Compound  System  Functional  Remark  Result
dissociation of adsorbed HCHO into adsorbed HCO and H on Rh(100)  -  harmonic transition-state theory on r2SCAN+rVV10//rev-vdW-DF2  the same calculation in rev-vdW-DF2 missed its lab check on barriers  log10(kf/s⁻¹) at 200 °C 12.9; log10(kf/s⁻¹) at 300 °C 12.9; log10(kf/s⁻¹) at 400 °C 13.0; base-10 logarithm of the per-site reverse rate constant in s⁻¹ at 300 °C and unit coverages 6.3; reactive sticking coefficient at 300 °C (log10) 0.0
reaction Ir(EtCp)(chd)* → Ir(chd)* + (EtCp)* on Ir(211) precovered with 7.7 O per nm²  1.82 nm² cell, chd: 1,3-cyclohexadiene  harmonic transition-state theory on rev-vdW-DF2  this method missed its lab check on clean surfaces' barriers; an adsorbate's ring lies on the surface, and has nearly left its metal; the barrier may be too high, as the path starts above the reactants' lowest state; may be too fast, as any rise to the separated fragments isn't counted  log10(kf/s⁻¹) at 200 °C 7.7; log10(kf/s⁻¹) at 300 °C 8.8; log10(kf/s⁻¹) at 400 °C 9.5